DFT results

Task: estimate the r²SCAN with spin-orbit coupling result for BiReO4(TeO3) (P2_1, No. 4).
Answer: spin splitting at the valence edge in r2SCAN 3 meV, Rashba coefficient of the valence edge in r2SCAN 0.05 eV Å, share of the valence edge's spins on one axis in r2SCAN 64 %, overall share of the valence edge's spins on one axis in r2SCAN 64 % and spin splitting at the conduction edge in r2SCAN 66 meV

Task: estimate the r²SCAN fit to orders result for FeNbO4 (I4_1md, No. 109) (transition: Néel).
Answer: mean-field Néel temperature by the fit to orders 456 K, Curie-Weiss temperature by the fit to orders -630 K, magnon bandwidth by the fit to orders 50 meV and magnon speed by the fit to orders 15.0 km/s
When FeNbO4 (monoclinic, P2/c) is measured, the Curie-Weiss temperature is -122 K (fit above 60 K, minor α-Fe2O3 impurity, Curie-Weiss fit).

Q: What does r2SCAN give for ordered Na0.8Li0.2 (R-3m, No. 166)?
A: The formation energy is 0.03 eV per atom.

Q: What does r2SCAN give for U2Ni2Bi (P4/mbm)?
A: The density is 12.96 g/cm³, the energy above competing phases is 145 meV/atom, the cohesive energy is 4.69 eV/atom and the states at Fermi level is 0.76 per eV per atom.

Task: estimate the r²SCAN+rVV10, harmonic result for KAlSiO4 (R-3m, No. 166).
Answer: lowest optical phonon at Γ (negative if imaginary) by r2SCAN 95 cm⁻¹, highest phonon at Γ without the LO shift by r2SCAN 1185 cm⁻¹, lowest phonon among the waves that double the cell (negative if imaginary) by r2SCAN 41 cm⁻¹, most imaginary phonon (negative, or 0 if there is none) by r2SCAN 0 cm⁻¹, top of the phonon spectrum by r2SCAN 1262 cm⁻¹ and mean phonon frequency by r2SCAN 464 cm⁻¹

Task: estimate the PBE result for Cs4Ag3SrF12 (Im-3, No. 204).
Answer: formation energy -2.23 eV per atom

Task: estimate the PBE result for LuScAu2 (Fm-3m).
Answer: formation energy -0.83 eV per atom

Task: estimate the r2SCAN result for Ti4TaMn2Si (I4/mcm).
Answer: largest atomic moment 3.03 μB, magnetisation 0.19 T, size of the spin polarisation at Fermi level 15 % and lead of parallel spins over the best other order 17 meV per magnetic atom